Calculated properties

## gas-phase dissociative ionization e⁻ + Ti(tBu)(OMe)3 → Ti(tBu)(OMe)2 + OCH3⁺ (rearranged) + 2 e⁻
r2SCAN-D4//ωB97X-D3(BJ) results
remark: not checked against measurements
thermodynamic threshold energy at 0 K: 11.91 eV

## gas-phase dissociative electron attachment e⁻ + SeMe(OtBu) → Se(OtBu)⁻ + CH3
B2GP-PLYP-D3(BJ)//ωB97X-D3(BJ) results
remark: not checked against measurements
thermodynamic threshold energy at 0 K: 0.69 eV

## gas-phase dissociative ionization e⁻ + ZrCl3(hfac) → ZrCl2(hfac) + Cl⁺ + 2 e⁻, hfac: hexafluoroacetylacetonato
B2GP-PLYP-D3(BJ)//ωB97X-D3(BJ) results
remark: not checked against measurements
thermodynamic threshold energy at 0 K: 16.65 eV

## gas-phase dissociative electron attachment e⁻ + Cu(OtBu) → Cu + OtBu⁻
CCSD(T)//ωB97X-D3(BJ) results
remark: not checked against measurements
thermodynamic threshold energy at 0 K: 1.05 eV